DFT results

Task: estimate the r²SCAN ΔSCF on r²SCAN+rVV10 geometries result for a C atom (in C3H5O2; bonded to 3 H and C) of reacted EtCOOH (split into C3H5O2 (on Zr) and H (on O)) on bare m-ZrO<sub>2</sub>(-111) surface (θ = 0.75 nm⁻²) (remark: its lab check passed, but had no case like this; other products may be lower).
Answer: C 1s binding energy (referenced to the vacuum level of the adsorbate-free surface, calibrated to one measured line) 290.08 eV

Q: What does HSE06 ΔSCF on r²SCAN+rVV10 geometries give for a C atom (bonded to O and 2 C; one of 2 alike) of intact adsorbed acetylacetone (enol) on aminated m-HfO<sub>2</sub>(001) (3.8 μ-NH<sub>2</sub> nm⁻², 3.8 μ-OH nm⁻²) (θ = 0.95 nm⁻²) (remark: its lab check passed, but had no case like this; the surface is metastable, as it has a lower form; at best metastable, as a reacted form is lower; less sure, as electrons probably drifted into a level that the hole pulls down)?
A: The C 1s binding energy (referenced to the vacuum level of the adsorbate-free surface, calibrated to one measured line) is 292.51 eV.

Task: estimate the r²SCAN ΔSCF on r²SCAN+rVV10 geometries result for a C atom (bonded to 3 H and N; one of 4 alike) of intact adsorbed Mo(NtBu)2(NMe2)2 on amorphous SiO2 with 4.1 F per nm² (coverage 0.69 per nm²) (remark: its lab check passed, but had no case like this; one small patch, and a learned potential made the glass; the surface is metastable, as it has a lower form).
Answer: C 1s binding energy (referenced to the vacuum level of the adsorbate-free surface, calibrated to one measured line) 291.27 eV

Task: estimate the r²SCAN ΔSCF on r²SCAN+rVV10 geometries result for a C atom (in C8H13Pt; bonded to 3 H and Pt; one of 2 alike) of the adsorbed product of the step Pt(MeCp)Me3 → Pt(MeCp)Me2* + Me* on clean Cu(111) surface (θ = 1.14 nm⁻²) (remark: its lab check passed, but had no case like this; the product may have lower forms).
Answer: BE(C 1s) relative to the Fermi edge with single-line experimental calibration 283.89 eV

Q: What does HSE06 ΔSCF on r²SCAN+rVV10 geometries give for a C atom (bonded to 3 H and F) of intact adsorbed CH3F on bare α-Al2O3(0001) (coverage 0.73 per nm²) (remark: its lab check passed, but had no case like this; less sure, as electrons probably drifted into a level that the hole pulls down)?
A: The C 1s binding energy (referenced to the vacuum level of the adsorbate-free surface, calibrated to one measured line) is 293.58 eV.

Task: estimate the r²SCAN ΔSCF on r²SCAN+rVV10 geometries result for a C atom (bonded to 3 C and N; C-C 1.52 to 1.53 Å, C-N 1.53 Å) of intact adsorbed SiH2(NHtBu)2 on bare NiSi (010) substrate (Pnma axes, b < a, c) (θ = 0.44 nm⁻²) (remark: its lab check passed, but had no case like this; the thin slab distorts; the surface is metastable, as it has a lower form).
Answer: BE(C 1s) relative to the Fermi edge with single-line experimental calibration 286.66 eV

Q: What does r²SCAN ΔSCF on r²SCAN+rVV10 geometries give for a C atom (bonded to 2 H, N and C; C-N 1.47 Å, C-C 1.53 Å; one of 3 alike) of intact adsorbed Zr(NEtMe)4 on clean Ru(0001) surface (θ = 0.63 nm⁻²) (remark: its lab check passed, but had no case like this)?
A: The BE(C 1s) relative to the Fermi edge with single-line experimental calibration is 285.40 eV.

Task: estimate the r²SCAN ΔSCF on r²SCAN+rVV10 geometries result for a C atom (in CH3; bonded to 3 H, and to Zn of the surface) of the adsorbed product of the step AlMe2(OiPr) → AlMe(OiPr)* + Me* on pristine (10-10)-oriented slab of wurtzite-phase ZnO (θ = 0.75 nm⁻²) (remark: its lab check passed, but had no case like this; the product may have lower forms).
Answer: C 1s binding energy (referenced to the vacuum level of the adsorbate-free surface, calibrated to one measured line) 287.85 eV

Task: estimate the r²SCAN ΔSCF on r²SCAN+rVV10 geometries result for a C atom (bonded to 3 H and O; one of 4 alike) of intact adsorbed Ti(OMe)4 on (111) surface of iridium with 25% of its fcc hollows occupied by oxygen in a 2×2 superstructure (θ = 0.98 nm⁻²) (remark: its lab check passed, but had no case like this; a bond of the surface opens).
Answer: BE(C 1s) relative to the Fermi edge with single-line experimental calibration 285.29 eV

Q: What does PBEsol ΔSCF on r²SCAN+rVV10 geometries give for a C atom (in C5HCuF6O2; bonded to O and 2 C; one of 2 alike) of the adsorbed product of the step Si-H* + Cu(hfac)2 → Si-Cu(hfac)* + Hhfac on H–Si(100)(2×1) with one Si–H bond per dimer atom (θ = 0.85 nm⁻²) (remark: its lab check passed, but had no case like this; the product may have lower forms; less sure, as electrons probably drifted into a level that the hole pulls down)?
A: The C 1s binding energy (referenced to the vacuum level of the adsorbate-free surface, calibrated to one measured line) is 291.67 eV.

Q: What does HSE06 ΔSCF on r²SCAN+rVV10 geometries give for a C atom (in C8H26HfN4; bonded to 3 H and N; one of 8 alike) of reacted Hf(NMe2)4 (turned into C8H26HfN4 (with H2 from the slab, on O)) on hydroxylated β-Ga2O3(010), with 5.8 terminal OH and 5.8 bridging OH per nm² (coverage 0.73 per nm²) (remark: its lab check passed, but had no case like this; other products may be lower)?
A: The C 1s binding energy (referenced to the vacuum level of the adsorbate-free surface, calibrated to one measured line) is 290.88 eV.

Q: What does HSE06 ΔSCF on r²SCAN+rVV10 geometries give for a C atom (in a molecule with no bond to the surface; bonded to 3 H and C; one of 6 alike) of intact adsorbed W(NtBu)2(NMe2)2 on (0001)-oriented β-Si<sub>3</sub>N<sub>4</sub> with surface concentrations of 6.0 × 10¹⁴ NH<sub>2</sub>/cm² and 6.0 × 10¹⁴ NH/cm² (θ = 0.67 nm⁻²) (remark: its lab check passed, but had no case like this)?
A: The C 1s binding energy (referenced to the vacuum level of the adsorbate-free surface, calibrated to one measured line) is 289.11 eV.

Task: estimate the PBEsol ΔSCF on r²SCAN+rVV10 geometries result for a C atom (in C6H16N, which has no bond to the surface; bonded to 3 H and C; one of 3 alike) of reacted NEt3 (turned into C6H16N (with H from the slab, with no bond to the surface)) on hydroxylated anatase TiO2(001), with 4.7 terminal OH per nm² (coverage 0.78 per nm²) (remark: the real surface's full reconstruction is left out; other products may be lower).
Answer: C 1s binding energy (referenced to the vacuum level of the adsorbate-free surface, calibrated to one measured line) 291.19 eV

Q: What does HSE06 ΔSCF on r²SCAN+rVV10 geometries give for a C atom (in C8H13Pt; bonded to 3 H and C) of reacted Pt(MeCp)Me3 (split into C8H13Pt (on Ge and Si) and CH3 (on Si)) on clean p(2×2)-reconstructed Si<sub>0.5</sub>Ge<sub>0.5</sub>(100) surface with asymmetric dimers (θ = 0.82 nm⁻²) (remark: its lab check passed, but had no case like this; one random arrangement of the alloy; other products may be lower)?
A: The C 1s binding energy (referenced to the vacuum level of the adsorbate-free surface, calibrated to one measured line) is 290.32 eV.

Task: estimate the r²SCAN ΔSCF on r²SCAN+rVV10 geometries result for a C atom (in C6H16N2Zr; bonded to 2 H, N and C; one of 2 alike) of the adsorbed product of the step O-H* + O-Zr(NEtMe)3* → (O)2Zr(NEtMe)2* + HNEtMe (earlier: Zr(NEtMe)4 binds at O-H and loses NEtMe as HNEtMe) on a-InGaZnO<sub>4</sub> with OH coverage of 6.9 nm⁻² (θ = 0.86 nm⁻²) (remark: its lab check passed, but had no case like this; one small patch, and a learned potential made the glass; the surface is metastable, as it has a lower form; the product may have lower forms).
Answer: C 1s binding energy (referenced to the vacuum level of the adsorbate-free surface, calibrated to one measured line) 290.26 eV

Task: estimate the PBEsol ΔSCF on r²SCAN+rVV10 geometries result for a C atom (in CO; bonded to O, and to Ge of the surface) of reacted W(CO)6 (split into C5O5W (on Ge) and CO (on Ge)) on Ge(100)-p(2×2) (clean, buckled dimers) (θ = 0.78 nm⁻²) (remark: its lab check passed, but had no case like this; other products may be lower; less sure, as electrons probably drifted into a level that the hole pulls down).
Answer: C 1s binding energy (referenced to the vacuum level of the adsorbate-free surface, calibrated to one measured line) 291.23 eV